Calculated properties

Compound	Space group	Case	Functional	Remark	Result
Ru₂CoNi₃ (11-20)	P3m1, No. 156	7.8 Å film	DFT-HSE06	doubtful: the cells may be in different spin or electronic states, so their differences needn't come from the stated change	magnetic moment 0.99 μB per atom
In₂Bi₂Te₅	P-3m1, No. 164	Sn substituting for In, 1 in 8	r²SCAN+rVV10	doubtful: it includes the strain energy of another functional's geometry	substitution energy 0.12 eV